Relaxed structures from a DFT study of Rh on In's site in InAlP2 (P-4m2)

They can include metastable forms and reference structures, such as a clean host or a free molecule. Learned potentials proposed many of the starting structures, and made any amorphous part.

A periodic cell (Al24In23P48Rh, charge +1, atomic moments summing to 0.6 μB), relaxed in r2SCAN:
96
Lattice="0 8.0328 11.3876 8.0328 -12.0491 0 8.0328 12.0491 0" pbc="T T T"
In 8.04 -8.127 -0.001
In 4.02 -4.016 0.001
In 12.049 -4.015 0.003
Rh 0.014 -0.004 0.016
In 8.032 0.01 0
In 12.137 0.002 0.002
In 4.018 4.018 0.004
In 12.055 4.021 0.005
In 8.035 4.055 0.002
P 8.021 -10.263 1.487
P 8.034 -6.086 1.534
P 4.007 -2.001 1.542
P 8.033 -2.017 1.538
P 12.058 -2.003 1.546
P 4.008 2.003 1.547
P 12.057 2.007 1.548
P 4.02 6.026 1.55
P 8.032 6.094 1.542
P 8.024 10.256 1.483
P 8.034 2.034 1.554
P 12.048 6.027 1.551
Al 6.026 -6.04 2.835
Al 10.04 -6.041 2.833
Al 6.023 -2.001 2.834
Al 10.039 -2.002 2.836
Al 2.016 1.951 2.849
Al 6.019 2.018 2.849
Al 10.045 2.018 2.85
Al 6.024 6.048 2.844
Al 10.039 6.047 2.844
Al 10.049 10.091 2.845
Al 14.044 1.954 2.856
Al 6.014 10.087 2.852
P 6.022 -4.02 4.117
P 10.051 -4.023 4.117
P 6.019 0.003 4.138
P 10.048 0.003 4.138
P 1.995 3.988 4.116
P 6.024 4.038 4.142
P 10.048 4.037 4.146
P 14.071 3.991 4.119
P 6.042 8.061 4.13
P 10.023 8.067 4.124
P 2.021 -0.01 4.198
P 14.044 -0.008 4.197
In 8.036 -4.01 5.657
In 4.051 -0.006 5.738
In 8.034 0.025 5.672
In 12.02 0 5.732
In 4.004 4.013 5.691
In 8.035 4.025 5.697
In 12.065 4.015 5.697
In 4.018 8.046 5.68
In 8.033 8.037 5.703
In 12.051 8.047 5.675
In 8.031 12.044 5.732
In 8.033 16.043 5.677
P 8.035 -6.025 7.197
P 8.038 -2 7.201
P 8.034 2.012 7.244
P 4.019 2.017 7.261
P 12.048 2.017 7.264
P 3.992 6.044 7.251
P 8.034 6.032 7.254
P 12.079 6.052 7.256
P 3.994 10.022 7.277
P 8.036 10.027 7.27
P 12.082 10.009 7.284
P 8.035 14.066 7.257
Al 6.088 -1.999 8.549
Al 9.994 -2.003 8.54
Al 6.032 2.012 8.548
Al 10.033 2.011 8.549
Al 1.961 6.02 8.533
Al 6.012 6.028 8.543
Al 10.051 6.03 8.545
Al 14.111 6.028 8.54
Al 6.015 10.042 8.557
Al 10.053 10.038 8.56
Al 6.028 14.063 8.552
Al 10.039 14.062 8.554
P 6.033 -0.005 9.843
P 10.042 -0.01 9.84
P 2.009 4.032 9.84
P 6.025 4.019 9.837
P 10.046 4.02 9.837
P 14.059 4.035 9.838
P 5.98 8.033 9.846
P 6.024 12.055 9.843
P 10.048 12.052 9.843
P 1.779 8.033 9.902
P 10.089 8.031 9.852
P 14.303 8.04 9.927
In 8.035 3.991 11.384
In 3.93 8.035 11.383
In 8.035 16.163 11.38

A periodic cell (Al12In11P24Rh, charge +2), relaxed in HSE06:
48
Lattice="-4.0164 -8.0328 -5.6938 4.0164 -8.0328 5.6938 -8.0328 4.0164 5.6938" pbc="T T T"
Al -6.077 -6.083 -2.876
P -2.034 -11.991 -1.57
P -6.019 -8.044 -1.552
P -6.056 -4.059 -1.594
P -2.057 -4.077 -1.584
P -2.019 -8.043 -1.532
In -4.026 -12.021 0.006
In -4.031 -8.054 0.031
In -8.037 -4.034 0.025
In -4.051 -4.045 -0.012
P -0.024 -14.225 1.368
P -0.006 -1.837 1.362
P -8.006 -6.039 1.538
P -3.996 -6.032 1.546
P -8.023 -2.012 1.527
P -4.033 -2.03 1.521
P -4.047 -10.063 1.608
P 0.028 -10.057 1.591
P 0.052 -6.007 1.582
Al -10.009 -5.965 2.801
Al -5.995 -6.011 2.845
Al -1.985 -6.007 2.842
Al -10.025 -2.08 2.799
Al -6.025 -2.03 2.842
Al -2.04 -1.962 2.803
Al -6.077 -10.004 2.889
Al -2.009 -10.047 2.858
P -1.946 -8.021 4.133
P -6.026 -4.018 4.149
P -1.969 -3.976 4.098
P -6.022 -0.026 4.142
P -5.989 -8.006 4.157
P -6.234 -12.052 4.31
P 2.187 -8.024 4.303
In -8.022 -8.008 5.635
In -8.049 -0.024 5.626
In -3.968 -8.031 5.688
Rh 4.002 -8.033 5.695
In -8.02 -4.018 5.701
In -3.992 -3.999 5.656
In -4.016 -0.003 5.685
In 0.004 -8.014 5.763
P -4.018 -6.01 7.219
P -4 -2.01 7.231
P -0.065 -5.979 7.272
Al -5.969 -6.067 8.561
Al -2.089 -6.055 8.579
Al -5.952 -1.958 8.564

A periodic cell (Al12In11P24Rh, charge -1, net moment 1 μB), relaxed in HSE06:
48
Lattice="-4.0164 -8.0328 -5.6938 4.0164 -8.0328 5.6938 -8.0328 4.0164 5.6938" pbc="T T T"
P -3.967 -6.293 -4.183
Al -5.98 -6.076 -2.867
Al -2.05 -10.01 -2.843
Al -2.01 -6.044 -2.839
P -1.991 -12.074 -1.573
P -6.044 -4.051 -1.56
P -6.045 -8.037 -1.508
P -1.994 -8.03 -1.509
P -2.014 -4.015 -1.548
In -8.15 -4.009 -0.071
In -3.98 -12.078 -0.002
In -4.017 -8.044 0.019
In 0.011 -8.042 0.036
In -4.032 -4.01 0.001
In -0.022 -3.861 0.044
Rh -0.002 -0.02 0.017
P -3.999 -10.065 1.548
P 0.014 -10.121 1.516
P -8.07 -5.99 1.541
P 0.027 -5.978 1.542
P -8.043 -2.018 1.527
P -0.044 -1.752 1.539
P -4.02 -6.024 1.557
P -4.021 -2 1.558
Al -6.031 -10.076 2.829
Al -1.982 -10.072 2.839
Al -6.051 -6.023 2.841
Al -1.987 -6.042 2.842
Al -6.046 -1.982 2.839
Al -2.007 -1.991 2.864
P -6.027 -8.051 4.12
P -1.956 -8.056 4.139
P -6.039 -4.005 4.135
P -1.982 -4.03 4.135
P -6.067 0.041 4.139
P -6.22 -12.015 4.173
P 2.196 -8.084 4.187
In -8.017 -8.204 5.707
In -3.997 -8.046 5.66
In 0.124 -8.049 5.654
In -4.009 -4.02 5.667
In -4.063 0.025 5.699
P -4.02 -6.035 7.203
P 0.016 -6.05 7.243
P -4.018 -2.009 7.208
Al -6.014 -6.018 8.536
Al -2.03 -5.966 8.534
Al -5.99 -2.073 8.558

A periodic cell (Al12In11P24Rh, charge -2, net moment 2 μB), relaxed in HSE06:
48
Lattice="-4.0164 -8.0328 -5.6938 4.0164 -8.0328 5.6938 -8.0328 4.0164 5.6938" pbc="T T T"
Al -2.07 -10.039 -2.855
Al -5.965 -6.025 -2.869
Al -2.068 -6.014 -2.861
P -1.982 -12.072 -1.56
P -6.031 -8.027 -1.538
P -2.003 -8.025 -1.542
P -6.05 -4.017 -1.538
P -1.999 -3.993 -1.548
In -8.165 -4.012 -0.072
In -3.983 -12.074 -0.002
In -4.014 -8.041 0.002
In -0.008 -8.034 0.021
Rh -12.021 -4.015 0.007
In -4.018 -3.995 -0.007
In 0.005 -12.172 0.051
In -0.013 -3.888 0.059
P 0.001 -14.238 1.5
P -4.006 -10.054 1.549
P 0.014 -10.071 1.539
P -8.068 -6.001 1.54
P 0.012 -5.996 1.54
P -8.064 -2.021 1.536
P -0.001 -1.817 1.505
P -4.024 -6.02 1.551
P -4.004 -1.99 1.555
Al -6.042 -10.107 2.85
Al -1.988 -10.048 2.847
Al -6.054 -6.033 2.84
Al -1.993 -6.035 2.844
Al -6.042 -1.99 2.825
Al -1.95 -1.995 2.827
Al 2.022 -9.983 2.876
Al 2.02 -6.09 2.878
P -6.043 -8.058 4.124
P -6.037 -4.01 4.133
P -1.992 -4.021 4.139
P -6.061 0.02 4.132
P -6.214 -12.059 4.165
P -1.973 -8.038 4.155
P 2.217 -8.037 4.208
In 0.14 -8.034 5.64
In -4.017 -8.046 5.671
In -4.011 -4.022 5.681
In -4.043 0.019 5.681
P -4.019 -6.037 7.218
P 0.025 -6.048 7.241
P -4.028 -2.003 7.213
Al -2.007 -5.976 8.535

A periodic cell (Al12In11P24Rh, charge -3, net moment 1 μB), relaxed in HSE06:
48
Lattice="-4.0164 -8.0328 -5.6938 4.0164 -8.0328 5.6938 -8.0328 4.0164 5.6938" pbc="T T T"
Al -2.079 -10.033 -2.864
Al -5.911 -6.033 -2.893
Al -2.057 -5.999 -2.871
P -1.963 -12.073 -1.557
P -6.018 -8.024 -1.526
P -1.98 -8.015 -1.548
P -6.001 -4.023 -1.543
P -1.961 -3.979 -1.543
In -8.121 -3.992 -0.077
In -3.962 -12.08 0.004
In -8.04 -8.011 0.016
In -3.989 -8.036 -0.003
In -0.002 -8.024 0.034
Rh -12.019 -4.035 -0.006
In -3.982 -3.985 -0.005
In 0.01 -12.205 0.082
In -0.002 -3.843 0.097
P 0.05 -14.302 1.478
P 0.019 -10.071 1.531
P -3.988 -10.048 1.545
P -0.005 -1.758 1.512
P -8.053 -5.982 1.552
P -4.014 -6.013 1.554
P 0.015 -5.985 1.551
P -8.035 -2.01 1.554
P -3.992 -1.985 1.571
Al -6.022 -1.969 2.849
Al -1.928 -1.999 2.833
Al -6.005 -10.113 2.88
Al -1.974 -10.048 2.851
Al 2.006 -9.953 2.907
Al 2.018 -6.113 2.909
Al -6.043 -6.026 2.853
Al -1.989 -6.042 2.859
P -6.04 -8.048 4.143
P -6.172 -12.025 4.218
P -1.992 -8.042 4.171
P 2.199 -8.04 4.243
P -6.022 -4 4.152
P -1.989 -4.028 4.159
P -6.044 0.043 4.16
In 0.137 -8.03 5.643
In -4.021 -8.022 5.702
In -3.997 -4.019 5.713
P -4.011 -2.003 7.249
P -4.011 -6.02 7.265
P 0.043 -6.047 7.257
Al -1.98 -5.928 8.58

A periodic cell (Al12In11P24Rh, charge +1, net moment 1 μB), relaxed in HSE06:
48
Lattice="-4.0164 -8.0328 -5.6938 4.0164 -8.0328 5.6938 -8.0328 4.0164 5.6938" pbc="T T T"
Al -6.052 -6.067 -2.847
P -2.01 -12.02 -1.557
P -6.08 -4.041 -1.566
P -2.052 -4.048 -1.555
P -6.026 -8.034 -1.524
P -2.017 -8.036 -1.505
In -4.012 -12.04 0.002
In -4.031 -8.05 0.044
In -8.123 -4.031 -0.005
In -4.064 -4.027 0.002
P 0 -1.79 1.448
P -0.009 -14.261 1.468
P -8.037 -6.028 1.54
P -8.042 -2.013 1.519
P -4.023 -2.011 1.537
P -4.028 -10.072 1.593
P 0.025 -10.077 1.564
P -4.001 -6.025 1.557
P 0.039 -5.99 1.56
Al -10.027 -5.974 2.84
Al -6.018 -6.02 2.838
Al -1.98 -6.017 2.845
Al -10.03 -2.057 2.84
Al -6.038 -2.016 2.833
Al -2.02 -1.957 2.83
Al -1.997 -10.051 2.855
Al -6.074 -10.032 2.851
P -6 -8.031 4.138
P -1.923 -8.032 4.14
P -6.028 -4.017 4.135
P -1.967 -3.986 4.101
P -6.039 -0.005 4.131
P -6.265 -12.06 4.213
P 2.226 -8.036 4.208
In -3.994 -4.004 5.64
In -8.01 -8.094 5.674
In -3.969 -8.04 5.665
In 0.089 -8.024 5.718
Rh 4.003 -8.023 5.691
In -8.014 -4.017 5.708
In -4.037 0.009 5.683
In -8.043 0.062 5.669
P -4.019 -6.016 7.188
P -4.012 -2.01 7.204
P -0.025 -6.003 7.256
Al -5.975 -6.06 8.538
Al -2.069 -6.041 8.531
Al -5.966 -1.979 8.541

A periodic cell (Al12In11P24Rh, charge -4), relaxed in HSE06:
48
Lattice="-4.0164 -8.0328 -5.6938 4.0164 -8.0328 5.6938 -8.0328 4.0164 5.6938" pbc="T T T"
Al -2.111 -10.045 -2.891
Al -5.918 -5.983 -2.914
Al -2.106 -5.976 -2.903
P -1.973 -12.068 -1.566
P -6.021 -8.007 -1.569
P -2.006 -8.007 -1.583
P -1.964 -3.96 -1.561
P -6.031 -3.988 -1.541
In -8.183 -3.994 -0.108
In -3.981 -12.071 -0.015
In -4.006 -8.034 -0.029
In -0.028 -8.015 0.003
In -3.99 -3.967 -0.032
In -0.015 -12.172 0.089
In -0.01 -3.847 0.091
P 0.008 -14.254 1.453
P -4.018 -10.038 1.534
P 0.007 -10.027 1.536
P -8.076 -5.989 1.525
P -4.035 -6.004 1.53
P -0.014 -5.996 1.532
P -8.064 -2.015 1.538
P -3.995 -1.967 1.545
P 0.01 -1.761 1.455
Al -1.996 -10.024 2.84
Al -6.068 -6.033 2.829
Al -2.011 -6.035 2.841
Al -6.033 -1.969 2.819
Al -1.904 -1.987 2.781
Al -6.039 -10.139 2.893
Al 1.997 -9.909 2.921
Al 1.983 -6.119 2.914
P -6.067 -8.049 4.129
P -6.033 -4.003 4.127
P -2.011 -4.014 4.134
P -6.052 0.033 4.141
P -6.25 -12.06 4.212
P -2.015 -8.025 4.166
P 2.264 -8.009 4.259
In 0.16 -8.01 5.595
Rh -7.995 -12.027 5.688
In -4.049 -8.019 5.694
In -4.01 -4.019 5.704
In -4.022 0.01 5.681
P 0.035 -6.043 7.233
P -4.039 -2.003 7.241
P -4.029 -6.017 7.258
Al -1.981 -5.931 8.568

A periodic cell (Al12In11P24Rh, net moment 2 μB), relaxed in HSE06:
48
Lattice="-4.0164 -8.0328 -5.6938 4.0164 -8.0328 5.6938 -8.0328 4.0164 5.6938" pbc="T T T"
Al -6.032 -6.068 -2.872
P -2.016 -12.035 -1.577
P -6.026 -4.045 -1.578
P -2.028 -4.031 -1.578
P -6.037 -8.035 -1.529
P -2 -8.032 -1.521
In -4.007 -12.048 -0.004
In -4.022 -8.045 0.018
In 0.013 -8.033 0.022
In -8.068 -4.025 -0.036
In -4.025 -4.017 -0.007
In -0.015 -3.922 -0.017
P -0.007 -14.281 1.466
P 0.014 -10.089 1.545
P -8.03 -6.013 1.543
P -4.014 -6.023 1.548
P 0.025 -5.974 1.544
P -8.031 -2.022 1.531
P -4.025 -2.004 1.539
P -0.002 -1.778 1.463
P -4.026 -10.058 1.568
Al -2.001 -10.052 2.845
Al -10.041 -5.98 2.828
Al -6.025 -6.027 2.85
Al -1.994 -6.018 2.837
Al -10.043 -2.05 2.822
Al -6.032 -2.007 2.842
Al -2.008 -1.964 2.82
Al -6.043 -10.072 2.877
P -6.02 -8.042 4.143
P -1.983 -8.031 4.134
P -6.026 -4.014 4.146
P -1.983 -3.993 4.111
P -6.035 0.008 4.14
P -6.159 -12.056 4.24
P 2.13 -8.035 4.232
In -8.034 -8.124 5.68
In -4 -8.036 5.688
In 0.043 -8.027 5.684
Rh 4.006 -8.031 5.692
In -3.997 -4.009 5.673
In -4.035 0.003 5.705
P -4.014 -6.019 7.227
P -0.021 -6.019 7.242
P -4.011 -2.014 7.238
Al -6.004 -6.009 8.555
Al -2.032 -5.998 8.561
Al -5.998 -2.026 8.562

A periodic cell (Al12In11P24Rh), relaxed in HSE06:
48
Lattice="-4.0164 -8.0328 -5.6938 4.0164 -8.0328 5.6938 -8.0328 4.0164 5.6938" pbc="T T T"
P -4.003 -6.264 -4.163
Al -2.019 -9.998 -2.821
Al -6.018 -6.059 -2.832
Al -2.01 -6.057 -2.814
P -1.991 -12.053 -1.558
P -6.041 -8.026 -1.503
P -2.001 -8.033 -1.479
P -6.085 -4.038 -1.54
P -2.036 -4.012 -1.546
In -3.99 -12.062 0.004
In -4.03 -8.043 0.049
In -8.188 -4.02 -0.034
In -4.054 -4.009 0.01
In -0.014 -3.879 0.016
P -8.065 -6.007 1.545
P 0.034 -5.971 1.547
P -8.061 -2.017 1.529
P 0.01 -1.744 1.507
P -4.02 -10.074 1.584
P 0.019 -10.098 1.55
P -4.013 -6.017 1.572
P -4.009 -1.991 1.551
Al -6.076 -10.069 2.833
Al -6.044 -6.029 2.842
Al -1.977 -6.017 2.844
Al -6.044 -1.998 2.828
Al -1.993 -1.954 2.848
Al -1.99 -10.064 2.853
P -6.021 -8.059 4.124
P -1.918 -8.04 4.131
P -6.034 -4.012 4.125
P -1.961 -3.992 4.113
P -6.066 0.023 4.119
P -6.303 -12.067 4.169
P 2.257 -8.047 4.151
In -3.975 -8.064 5.642
In -4 -4.007 5.638
In -8.01 -8.164 5.709
In 0.149 -8.034 5.669
Rh 3.993 -8.013 5.7
In -8.005 -4.017 5.729
In -4.066 0.031 5.681
P -4.016 -6.039 7.158
P 0.009 -6.034 7.249
P -4.019 -1.998 7.181
Al -5.976 -6.037 8.516
Al -2.054 -6.015 8.501
Al -5.974 -2.013 8.529

A periodic cell (Al12In11P24Rh, charge -2), relaxed in HSE06:
48
Lattice="-4.0164 -8.0328 -5.6938 4.0164 -8.0328 5.6938 -8.0328 4.0164 5.6938" pbc="T T T"
P -3.877 -6.302 -4.211
Al -2.099 -9.999 -2.864
Al -5.902 -6.094 -2.904
P -1.97 -12.075 -1.577
P -6.012 -4.068 -1.57
P -6.037 -8.043 -1.51
P -1.974 -8.013 -1.526
P -1.986 -3.995 -1.523
In -8.129 -3.973 -0.081
In -3.952 -12.093 0.006
In -8.064 -7.987 0.021
In -3.995 -8.028 -0.002
In 0.01 -8.035 0.049
Rh -12.002 -4.066 0.018
In -4.015 -4.004 0.005
In -0.023 -3.842 0.098
P 0.012 -10.121 1.502
P -3.966 -10.048 1.523
P -8.079 -5.959 1.549
P -8.018 -1.998 1.546
P -4.011 -6.021 1.565
P 0.049 -5.988 1.575
P -4.022 -2 1.578
P -0.113 -1.75 1.554
Al -1.966 -10.077 2.841
Al -5.978 -10.041 2.827
Al -6.052 -5.996 2.844
Al 1.994 -10.021 2.866
Al -1.976 -6.055 2.86
Al -10.029 -1.987 2.856
Al -6.034 -1.953 2.865
Al -2.01 -2.035 2.891
P -6.016 -8.017 4.124
P -6.193 -11.924 4.191
P -1.956 -8.065 4.157
P 2.22 -8.133 4.232
P -1.989 -4.061 4.181
P -6.028 -3.985 4.155
P -6.064 0.074 4.168
In -7.999 -8.219 5.726
In 0.146 -8.055 5.661
In -3.992 -8.023 5.681
In -4.009 -4.012 5.713
P -4.016 -6.025 7.245
P -4 -1.986 7.237
P 0.037 -6.053 7.269
Al -2.017 -5.905 8.583
Al -5.97 -2.118 8.613

A periodic cell (Al12In11P24Rh, charge -2), relaxed in HSE06 with forces of up to 0.15 eV/Å left:
48
Lattice="-4.0164 -8.0328 -5.6938 4.0164 -8.0328 5.6938 -8.0328 4.0164 5.6938" pbc="T T T"
Al -5.929 -6.059 -2.879
Al -2.044 -6.015 -2.86
Al -2.072 -10.021 -2.847
P -1.966 -12.073 -1.555
P -6.031 -8.035 -1.517
P -1.992 -8.018 -1.527
P -6.028 -4.039 -1.548
P -1.997 -4.005 -1.537
In -8.139 -3.988 -0.065
In 0.034 -12.187 0.048
In -3.962 -12.086 0.006
In -8.056 -7.995 0.014
In -4.005 -8.032 0.009
In 0.005 -8.034 0.036
Rh -11.982 -4.08 0.026
In -4.016 -3.999 0.009
In -0.015 -3.886 0.08
P 0.056 -14.285 1.473
P -3.981 -10.054 1.542
P 0.035 -10.081 1.542
P -8.037 -2 1.549
P -0.047 -1.819 1.548
P -8.067 -5.976 1.552
P -4.011 -6.019 1.568
P 0.029 -6.005 1.567
P -4.008 -1.993 1.581
Al -6 -10.066 2.844
Al -1.968 -10.066 2.843
Al -6.046 -6.004 2.849
Al 2.029 -9.995 2.893
Al 2.046 -6.102 2.9
Al -1.98 -6.048 2.862
Al -6.035 -1.966 2.853
Al -1.974 -2.019 2.872
P -6.015 -8.027 4.124
P -6.19 -11.992 4.168
P -1.951 -8.058 4.157
P 2.235 -8.064 4.23
P -6.024 -3.991 4.151
P -1.986 -4.042 4.166
P -6.053 0.051 4.159
In -3.991 -8.027 5.679
In 0.151 -8.043 5.661
In -4.004 -4.008 5.705
P -4.008 -6.023 7.235
P -4.006 -1.988 7.234
P 0.039 -6.049 7.26
Al -2.005 -5.944 8.563

A periodic cell (Al12In11P24Rh, charge +2), relaxed in DD-RSH-CAM:
48
Lattice="-4.0164 -8.0328 -5.6938 4.0164 -8.0328 5.6938 -8.0328 4.0164 5.6938" pbc="T T T"
Al -6.075 -6.085 -2.882
P -2.034 -11.987 -1.578
P -6.019 -8.043 -1.559
P -6.058 -4.062 -1.603
P -2.059 -4.08 -1.593
P -2.02 -8.043 -1.537
In -4.025 -12.021 0.006
In -4.032 -8.056 0.033
In -8.042 -4.034 0.023
In -4.053 -4.045 -0.014
P -0.025 -14.233 1.365
P -0.005 -1.829 1.36
P -8.005 -6.038 1.543
P -8.023 -2.013 1.532
P -4.034 -2.03 1.526
P -4.05 -10.066 1.618
P 0.03 -10.059 1.6
P -3.995 -6.032 1.552
P 0.056 -6.006 1.589
Al -10.011 -5.962 2.796
Al -5.994 -6.011 2.845
Al -1.983 -6.006 2.842
Al -10.029 -2.083 2.794
Al -6.025 -2.029 2.842
Al -2.037 -1.959 2.798
Al -6.08 -10.007 2.895
Al -2.008 -10.048 2.859
P -1.942 -8.02 4.127
P -6.026 -4.018 4.144
P -1.966 -3.973 4.089
P -6.022 -0.027 4.136
P -5.988 -8.005 4.152
P -6.245 -12.051 4.313
P 2.196 -8.024 4.304
In -8.023 -8.012 5.634
In -8.05 -0.021 5.626
In -3.966 -8.031 5.689
Rh 4 -8.033 5.696
In -8.02 -4.018 5.702
In -3.99 -3.999 5.654
In -4.016 -0.004 5.685
In 0.009 -8.012 5.763
P -4.018 -6.008 7.225
P -4.001 -2.011 7.237
P -0.07 -5.978 7.281
Al -5.966 -6.065 8.567
Al -2.092 -6.051 8.585
Al -5.949 -1.96 8.57

A periodic cell (Al12In11P24Rh), relaxed in DD-RSH-CAM:
48
Lattice="-4.0164 -8.0328 -5.6938 4.0164 -8.0328 5.6938 -8.0328 4.0164 5.6938" pbc="T T T"
P -4.009 -6.266 -4.148
Al -2.019 -9.997 -2.827
Al -6.021 -6.053 -2.826
Al -2.014 -6.053 -2.814
P -1.989 -12.051 -1.567
P -6.035 -8.027 -1.509
P -2.001 -8.032 -1.49
P -6.093 -4.034 -1.536
P -2.03 -4.012 -1.55
Rh -0.02 -16.033 0.005
In -3.985 -12.06 0.004
In -4.025 -8.048 0.05
In 0.023 -8.037 0.037
In -8.203 -4.018 -0.039
In -4.05 -4.011 0.008
In -0.016 -3.869 0.023
P -8.064 -6.004 1.546
P 0.039 -5.968 1.548
P -8.064 -2.018 1.534
P 0.01 -1.73 1.504
P -4.019 -10.075 1.593
P 0.018 -10.104 1.555
P -4.012 -6.019 1.575
P -4.007 -1.994 1.556
Al -6.077 -10.07 2.837
Al -6.044 -6.028 2.841
Al -1.973 -6.018 2.841
Al -6.046 -1.999 2.824
Al -1.988 -1.955 2.846
Al -1.989 -10.062 2.86
P -6.027 -8.056 4.121
P -1.908 -8.035 4.132
P -6.04 -4.01 4.119
P -1.96 -3.994 4.109
P -6.073 0.016 4.117
P -6.314 -12.075 4.159
P 2.268 -8.052 4.152
In -3.976 -8.066 5.638
In -4.002 -4.009 5.634
In -8.014 -8.173 5.713
In 0.162 -8.034 5.673
In -4.066 0.031 5.676
P -4.017 -6.042 7.16
P -4.018 -1.999 7.185
P 0.006 -6.033 7.254
Al -5.976 -6.038 8.516
Al -2.057 -6.022 8.499
Al -5.971 -2.016 8.531

A periodic cell (Al12In11P24Rh, charge -1, net moment 1 μB), relaxed in DD-RSH-CAM with forces of up to 0.10 eV/Å left:
48
Lattice="-4.0164 -8.0328 -5.6938 4.0164 -8.0328 5.6938 -8.0328 4.0164 5.6938" pbc="T T T"
Rh -4.013 -8.041 -5.668
P -3.968 -6.286 -4.169
Al -5.982 -6.075 -2.863
Al -2.052 -10.01 -2.845
Al -2.008 -6.044 -2.836
P -1.992 -12.074 -1.582
P -6.044 -4.049 -1.565
P -2.015 -4.014 -1.555
P -6.046 -8.038 -1.513
P -1.993 -8.031 -1.515
In -8.149 -4.01 -0.074
In -3.98 -12.079 -0.003
In -4.016 -8.043 0.019
In 0.011 -8.043 0.037
In -4.032 -4.009 0.001
In -0.023 -3.862 0.042
P 0.012 -10.126 1.519
P -8.07 -5.989 1.546
P 0.027 -5.977 1.546
P -8.043 -2.02 1.532
P -0.043 -1.752 1.536
P -4 -10.066 1.554
P -4.021 -6.024 1.564
P -4.021 -1.998 1.563
Al -6.031 -10.08 2.832
Al -1.983 -10.072 2.838
Al -6.052 -6.022 2.842
Al -1.986 -6.042 2.842
Al -6.046 -1.983 2.839
Al -2.004 -1.991 2.861
P -6.027 -8.051 4.113
P -1.956 -8.056 4.132
P -6.039 -4.004 4.13
P -1.981 -4.028 4.128
P -6.068 0.041 4.132
P -6.219 -12.02 4.17
P 2.198 -8.086 4.185
In -8.019 -8.205 5.704
In -3.997 -8.046 5.66
In 0.125 -8.049 5.65
In -4.008 -4.019 5.668
In -4.064 0.025 5.699
P 0.017 -6.052 7.246
P -4.021 -6.035 7.209
P -4.019 -2.008 7.216
Al -6.017 -6.016 8.537
Al -2.027 -5.966 8.533
Al -5.993 -2.077 8.562

A periodic cell (Al12In11P24Rh, charge -2, net moment 2 μB), relaxed in DD-RSH-CAM with forces of up to 0.12 eV/Å left:
48
Lattice="-4.0164 -8.0328 -5.6938 4.0164 -8.0328 5.6938 -8.0328 4.0164 5.6938" pbc="T T T"
Al -2.073 -10.043 -2.853
Al -5.964 -6.021 -2.864
Al -2.07 -6.01 -2.859
P -1.98 -12.075 -1.565
P -2.002 -8.024 -1.551
P -1.998 -3.99 -1.553
P -6.032 -8.027 -1.544
P -6.051 -4.013 -1.54
In -8.162 -4.012 -0.072
In -3.982 -12.075 -0.003
In -4.013 -8.04 -0.001
In -0.008 -8.034 0.019
Rh -12.012 -4.014 0.009
In -4.017 -3.994 -0.006
In 0.005 -12.168 0.051
In -0.012 -3.893 0.059
P -0.001 -14.229 1.508
P 0.013 -10.071 1.543
P -8.07 -6 1.547
P 0.011 -5.998 1.544
P -8.066 -2.022 1.543
P -0.004 -1.826 1.512
P -4.004 -10.052 1.551
P -4.025 -6.02 1.555
P -4.004 -1.989 1.562
Al -6.038 -10.106 2.845
Al -1.989 -10.047 2.847
Al -6.054 -6.033 2.84
Al -1.994 -6.036 2.844
Al -6.042 -1.99 2.825
Al -1.95 -2 2.832
Al 2.019 -9.981 2.876
Al 2.017 -6.093 2.878
P -6.043 -8.059 4.117
P -1.974 -8.038 4.15
P -6.037 -4.01 4.128
P -1.994 -4.024 4.137
P -6.062 0.021 4.125
P -6.203 -12.059 4.151
P 2.212 -8.038 4.205
In 0.137 -8.035 5.638
In -4.018 -8.047 5.671
In -4.012 -4.022 5.683
In -4.045 0.02 5.681
P 0.029 -6.05 7.244
P -4.021 -6.039 7.225
P -4.03 -2.001 7.22
Al -2.003 -5.977 8.53

A periodic cell (Al12In11P24Rh, charge -3, net moment 1 μB), relaxed in DD-RSH-CAM:
48
Lattice="-4.0164 -8.0328 -5.6938 4.0164 -8.0328 5.6938 -8.0328 4.0164 5.6938" pbc="T T T"
Al -2.082 -10.036 -2.862
Al -5.907 -6.029 -2.891
Al -2.063 -5.995 -2.872
P -1.96 -12.075 -1.561
P -1.98 -8.014 -1.557
P -6.019 -8.023 -1.534
P -6.004 -4.021 -1.545
P -1.959 -3.977 -1.548
In -8.124 -3.992 -0.075
In -3.961 -12.08 0.004
In -8.04 -8.01 0.016
In -3.988 -8.036 -0.006
In -0.002 -8.024 0.033
Rh -12.018 -4.037 -0.01
In -3.981 -3.985 -0.005
In 0.01 -12.204 0.084
In -0.002 -3.845 0.1
P 0.048 -14.302 1.478
P 0.019 -10.071 1.537
P -3.988 -10.047 1.55
P -0.002 -1.757 1.514
P -8.056 -5.981 1.559
P -4.016 -6.014 1.559
P 0.013 -5.985 1.555
P -8.038 -2.01 1.561
P -3.99 -1.985 1.578
Al -6.022 -1.969 2.848
Al -1.923 -2.002 2.833
Al -6.004 -10.115 2.879
Al -1.974 -10.048 2.852
Al 2.005 -9.95 2.908
Al 2.015 -6.113 2.908
Al -6.044 -6.027 2.854
Al -1.99 -6.042 2.86
P -6.041 -8.049 4.137
P -6.021 -3.999 4.146
P -6.175 -12.027 4.211
P -1.988 -8.042 4.168
P 2.202 -8.037 4.239
P -1.989 -4.029 4.154
P -6.046 0.044 4.155
In 0.14 -8.03 5.645
In -4.021 -8.023 5.702
In -3.997 -4.02 5.714
P -4.012 -6.021 7.272
P 0.047 -6.048 7.263
P -4.012 -2.003 7.255
Al -1.978 -5.929 8.578
